First-principles data

[LDA] SnZrS₂Te₂ in P3m1: density of states N(E) averaged over approximately EF ± 0.4 eV = 0.382 states/eV per atom
[N12] CoFe₂Ge in F4̄3m, point defect Ru_Fe (next to 4 Co and 4 Fe), 1/16 substitution: density of states N(E) averaged over approximately EF ± 0.4 eV = 0.741 states/eV per atom, spin polarization near the Fermi level = -12.17 %, net spin magnetization integrated over the cell = 39.28 Bohr magnetons, largest single-site spin moment (m_max) = 2.568 Bohr magnetons
[r2SCAN+rVV10] Mo₃Nb₂S₇Se₃ in Cm: density of states N(E) averaged over approximately EF ± 0.4 eV = 0.238 states/eV per atom
[TM] Pt5Al3 in Pbam: density of states N(E) averaged over approximately EF ± 0.4 eV = 0.292 states/eV per atom
[r²SCAN] Al₂MoZr₃N₂ in P3m1, vanadium atom occupying a zirconium lattice site (site 1 of 3), 1/12 substitution: density of states N(E) averaged over approximately EF ± 0.4 eV = 0.445 states/eV per atom
[LDA] delta-Al₃Pd₂ in P3̄m1, point defect Nb_Pd, 1/18 substitution: density of states N(E) averaged over approximately EF ± 0.4 eV = 0.329 states/eV per atom
[LDA] Mg14InSn in P4/mmm, Cd substituting for Mg (site 2 of 5), 1 in 28: density of states N(E) averaged over approximately EF ± 0.4 eV = 0.403 states/eV per atom
[r2SCAN+SOC] Sn₄InCu₃Sr₂ in P4̄m2, point defect Li_Cu (5-fold site), 1/12 substitution: density of states N(E) averaged over approximately EF ± 0.4 eV = 0.313 states/eV per atom
[AM05] YScSe2 in R-3m, Cl substituting for Se, 1 in 14: density of states N(E) averaged over approximately EF ± 0.4 eV = 0.583 states/eV per atom
[r²SCAN] In₂RuY₆ in P31m: density of states N(E) averaged over approximately EF ± 0.4 eV = 1.106 states/eV per atom
[PBEsol] Ni₄HfMg in F4̄3m, point defect Hf_Mg×, simulation box of 24 atoms: density of states N(E) averaged over approximately EF ± 0.4 eV = 0.760 states/eV per atom
[LDA] CuAu₂Sc₃ in P3̄m1: density of states N(E) averaged over approximately EF ± 0.4 eV = 0.867 states/eV per atom
[optB88-vdW] Al₃Ti in I4/mmm, point defect Re_Ti (site 1 of 2), doped with 25% rhenium: density of states N(E) averaged over approximately EF ± 0.4 eV = 0.464 states/eV per atom
[PBEsol] InTiSc₂O in P4/mmm, point defect W_Ti, 1/6 substitution: density of states N(E) averaged over approximately EF ± 0.4 eV = 0.743 states/eV per atom, spin polarization near the Fermi level = -0.12 %, net spin magnetization integrated over the cell = 0.973 Bohr magnetons, largest single-site spin moment (m_max) = 0.416 Bohr magnetons
[r²SCAN] Hf₆GeAs₂ in P31m: density of states N(E) averaged over approximately EF ± 0.4 eV = 0.395 states/eV per atom
[HSE06] RuTa₂Si₂ in C2/m, point defect Nb_Ta (10-fold site), 1/12 substitution: density of states N(E) averaged over approximately EF ± 0.4 eV = 0.334 states/eV per atom
[HSE06] HfCo6Ge4Si2 in P312, Zn substituting for Ge (site 1 of 3), 1 in 12 (remark: doubtful: the cells may differ in a second way, such as a distortion that only some of them made, so their differences needn't come from the stated change): density of states N(E) averaged over approximately EF ± 0.4 eV = 0.286 states/eV per atom
[LDA] Al₄Cu₂Rh in Cmmm: density of states N(E) averaged over approximately EF ± 0.4 eV = 0.229 states/eV per atom
[TM] Ta₅TiC₃ in R3, point defect V_Ti×, simulation box of 36 atoms: density of states N(E) averaged over approximately EF ± 0.4 eV = 0.500 states/eV per atom
[HSE06] SnInSb in P3m1, point defect Ga_Sn, doped with 11.1% gallium: density of states N(E) averaged over approximately EF ± 0.4 eV = 0.354 states/eV per atom
[HSE06] B1 NbC, point defect Fe_Nb, 1/27 substitution: density of states N(E) averaged over approximately EF ± 0.4 eV = 0.274 states/eV per atom, spin polarization near the Fermi level = -4.06 %, net spin magnetization integrated over the cell = 4.258 Bohr magnetons, largest single-site spin moment (m_max) = 3.636 Bohr magnetons
[HSE12] Si₂CGe in Cm, point defect V_Si× (site 6 of 8), simulation box of 48 atoms: density of states N(E) averaged over approximately EF ± 0.4 eV = 0.160 states/eV per atom
[HSE06] AlGa₂Sc₂ in P4/mbm, point defect V_Ga×, simulation box of 30 atoms: density of states N(E) averaged over approximately EF ± 0.4 eV = 0.361 states/eV per atom
[PBEsol] V3Cr in P4/mmm: density of states N(E) averaged over approximately EF ± 0.4 eV = 1.343 states/eV per atom